DFT results

Mo–O bond cleavage in MoO2(OH)-OMoO2OH (a cluster model of MoO3) by HBr in aqueous solution, via initial addition of the incoming ligand to the metal, 1 M etchant as a preformed complex, 3 added explicit waters | ωB97M-V/SMD//B3LYP-D4 (remark: this method missed its lab check; includes the metal's uptake of water; the metal may hold too few waters; forms with a further bridge, which can be much lower, were left out) | electronic energy change on forming the reactant complex from the isolated reactants: -60.7 kJ/mol | electronic energy of the Mo–Br bond-forming first transition state with respect to the separated reactants: -44.0 kJ/mol | electronic energy of the intermediate (bond intact, new non-water ligand on the metal) relative to separated reactants: -50.2 kJ/mol | electronic energy of the post-reactive complex measured from the reactants at infinite separation: -30.7 kJ/mol
exchange reaction In(CH3)3(g) + AlH(CH3)2(g) → InH(CH3)2(g) + Al(CH3)3(g) | r2SCAN-D4//ωB97X-D3(BJ) (remark: not checked against measurements) | ΔH_rxn at 298 K: -27.1 kJ/mol
gas-phase dissociative ionization e⁻ + Ta(NtBu)(NMe2)3 → Ta(NMe2)3⁺ + NtBu + 2 e⁻ | r2SCAN-D4//ωB97X-D3(BJ) (remark: not checked against measurements) | thermochemical threshold at 0 K: 10.83 eV
gaseous MoHF, name: fluorohydridomolybdenum | binary-encounter-Bethe (BEB) theory on Hartree-Fock orbitals with an ωB97M-V threshold (remark: not checked against measurements; Hartree-Fock's electronic state may differ from DFT's) | maximum total EI cross section: 6.39 Å² | electron energy at the ionization cross section maximum: 81 eV